Calculated properties

Mg1 O3 Si1(001) [C2/m], 16.5 Å film; LDA; ionization energy 6.28 eV
Pb2SnS2Se [P3m1], (11-20) surface, 8.5 Å film; LDA; ionization energy 4.71 eV
ZnGa2S4, sheet; PBE+D3; ionization energy 5.13 eV
α-CsCl(110), 11.5 Å film; PBEsol; ionization energy 5.44 eV; vs experiment: CsCl (Pm-3m): ionisation energy = 7.71 eV (photoelectric threshold)
w-BN(112̄0), 8.9 Å film; PBE; ionization energy 6.63 eV
Ca1 F2(111) [Fm3̄m], 15.6 Å film; HSE06; ionization energy 9.67 eV; vs experiment: Ca1 F2 (Fm-3m): ionisation energy = 11.96 eV (printed as work function, Fermi energy plus half the gap)
ScGaN2 [Fd-3m], (001) surface, 10.9 Å film; PBEsol; ionization energy 4.27 eV
Pt3 S1 Se5 [P31m], 2D sheet, 2 layers; PBE (remark: doubtful); ionization energy 5.09 eV
C1 N1 Na1 O1(112̄0) [R3m], 6.9 Å film; LDA; ionization energy 6.46 eV
Ba2 La1 Nb1 O6(010) [C2/m], 12.3 Å film; PBE; ionization energy 4.97 eV
In2 N1 P1(112̄0) [P3m1], 3.8 Å film; PBEsol; ionization energy 5.39 eV
diamond cubic Si [Fd-3m], (001) surface, 12.2 Å film, hydrogen-capped; PBE; ionization energy 4.99 eV
InGaNAs [R3m], (11-20) surface, 7.4 Å film; PBE; ionization energy 4.99 eV
Al1 B3 N4(112̄0) [P3m1], 5.4 Å film; revPBE+D3(BJ); ionization energy 5.36 eV
HfTiO4 [P21/m], (010) surface, 3.8 Å film; PBEsol; ionization energy 7.63 eV
TlGaSSe, sheet; PBE+D3(BJ) (remark: doubtful); ionization energy 5.28 eV
Bi2 Te3 [R3̄m], 2D sheet, 1 layer; HSE06@PBE; ionization energy 5.61 eV; vs experiment: Bi2 Te3 (R-3m): ionisation energy = 5.3 eV (photoemission threshold)
LaYO3 [P3m1], (11-20) surface, 5.7 Å film; PBE; ionization energy 3.83 eV
hexagonal diamond (C), (101̄1) surface, 4.8 Å film, hydrogen-capped; PBE; ionization energy 3.92 eV
As1 P1 [C2], 2D sheet, 1 layer; r²SCAN+D3(BJ); ionization energy 4.75 eV
CdSnS2 [R3m], sheet, 2 layers; PBEsol+D3(BJ) (remark: doubtful); ionization energy 6.40 eV
Ge2 N2 O1(010) [Cmc2₁], 5.8 Å film; PBE; ionization energy 6.40 eV
Ge1 Se1 Sn1 Te1 [P2₁/m], 2D sheet, 2 layers; rev-vdW-DF2; ionization energy 4.82 eV
Al4 As5 Ga1(100) [Imm2], 6.1 Å film; PBE; ionization energy 5.29 eV